CoH(PF2)(PF3)2/CoAl(110) with mixed Al/Co termination by rev-vdW-DF2 (remark: the program warned about an electronic state; some starts fell apart, so it may be short-lived) -> shortest Co-Al distance (adsorbate Co, surface Al) 2.38 Å, shortest Co_ads–Co_surf distance 2.69 Å, shortest P-Co distance (adsorbate P, surface Co) 2.15 Å, shortest P-Al distance (adsorbate P, surface Al) 2.63 Å, shortest H-Co distance (adsorbate H, surface Co) 1.70 Å, shortest H-Al distance (adsorbate H, surface Al) 2.00 Å